Within r2SCAN+SOC, Ag2Cu7 (space group I4/mmm) is found to have a calculated band gap Eg of 0.00 eV.

A neutral Co vacancy in Sc2Co2Si (space group C2/m) (35-atom cell) was studied in AM05, where its density of states within about 0.4 eV of the Fermi energy equals 0.962 states/eV per atom.

A neutral Ir_In center in ZrIr2In (space group P4/mmm) (32-site supercell) was studied in PBEsol, where its density of states within about 0.4 eV of the Fermi energy equals 0.359 states/eV per atom.

In4GaAs4N (space group I4/m) was studied in r²SCAN, where its formation enthalpy equals 0.02 eV per atom.

Within HSE06, a Se_Te center in HgZnSTe (space group P63mc) (on 1 of 8 sublattice sites) (remark: doubtful: it includes the strain energy of another functional's geometry) is found to have a ΔE_sub of -0.36 eV.

Within PBEsol, a (110)-oriented SrScCuTe3 surface (space group Cmcm) (film thickness 12.1 Å) is found to have an electron affinity of 3.84 eV.

Within LDA, a Na_Ga center in cubic gallium phosphide (x_Na = 12.5%) is found to have a calculated widest band gap in the vicinity of the Fermi level of 0.947 eV and a calculated energy gap between occupied and unoccupied states of 0.947 eV. In experiments on undoped GaP (zincblende, F-43m), the band gap is 2.27 eV (300 K, indirect).

A neutral V_In center (site 2 of 3) in In7AlP8 (space group Fmm2) (relative to the pure elements, supercell of 32 atoms) was studied in mBEEF (remark: doubtful: it includes the strain energy of another functional's geometry), where its E_f equals 4.91 eV.

A neutral Ga_In center (2-fold site) in In2Ga6N7Sb (space group Pm) (relative to the pure elements, supercell of 32 atoms) was studied in PBEsol, where its E_f equals -0.25 eV.

A neutral Hf_Ti center (next to 4 C and 2 N) in TiHfCN (space group Pmm2) (32-site supercell) was studied in PBEsol, where its density of states within about 0.4 eV of the Fermi energy equals 0.271 states/eV per atom.

Within HISS+SOC, a (001)-oriented rock salt strontium polonide surface (film thickness 13.5 Å) is found to have a calculated band gap Eg of 1.87 eV.

A Ca_Sc center in ScAg2CoF7 (space group Imma) (on 1 of 4 sublattice sites) was studied in HSE06 (remark: not the ground state), where its calculated widest band gap in the vicinity of the Fermi level equals 2.881 eV, its total spin moment per cell equals 13 μ_B and its largest single-site spin moment (m_max) equals 2.946 μ_B.

Within PBEsol, an Ag_Co center in Co2HfSi2 (space group I4/mmm) (on 1 of 10 sublattice sites) is found to have a density of states within about 0.4 eV of the Fermi energy of 0.587 states/eV per atom.

Within HSE06, a (110)-oriented Co2GaGe surface (space group Fm-3m) (film thickness 8.1 Å) is found to have a calculated band gap Eg of 0.00 eV.

Within GW (G0W0 from r2SCAN), a Sc_La center (7-fold site) in La5YO9 (space group P31m) (on 1 of 10 sublattice sites) is found to have a calculated widest band gap in the vicinity of the Fermi level of 5.412 eV and a calculated energy gap between occupied and unoccupied states of 5.412 eV.

a (11-20)-oriented Sc2N surface (space group R-3m) (film thickness 8.0 Å) was studied in r²SCAN, where its density of states within about 0.2 eV of the Fermi energy equals 0.971 states/eV per atom.

GaAl3As2Sb2 (space group Cm) was studied in HSE06, where its aggregate shear-wave velocity VS equals 2.966 km s⁻¹ and its Debye temperature (elastic) equals 331.0 K.

Within WC, a (110)-oriented Nb2Ru3Al surface (space group P4/mmm) (film thickness 4.4 Å) (remark: doubtful: it includes the strain energy of another functional's geometry) is found to have a surface formation energy of 2.41 J/m^2.

A P_Se center (3-fold site) in Bi10Se3 (space group R-3m) (on 1 of 12 sublattice sites) was studied in LDA, where its calculated energy gap between occupied and unoccupied states equals 0.000 eV.

a (001)-oriented pyroxene CaZnGe2O6 surface (film thickness 5.2 Å) was studied in r²SCAN, where its ionization potential equals 6.76 eV.

Within MACE-MPA-0 (machine-learned potential), a neutral V_Ir center in Ru2IrCuAl4 (space group P4/mmm) (relative to the pure elements, supercell of 32 atoms) is found to have an E_f of 2.13 eV.

Within r2SCAN+D3(BJ), a Lu_Ta center (site 2 of 2) in 4H(b)-tantalum diselenide (on 1 of 12 sublattice sites) is found to have a density of states within about 0.4 eV of the Fermi energy of 0.503 states/eV per atom.

a (11-20)-oriented Fe2CoNi3 surface (space group P-3m1) (film thickness 7.4 Å) was studied in HSEsol, where its calculated band gap Eg equals 0.00 eV.

a (11-20)-oriented CsCrSe2 surface (space group R-3m) (film thickness 9.6 Å) was studied in LDA, where its largest single-site spin moment (m_max) equals 3.504 μ_B.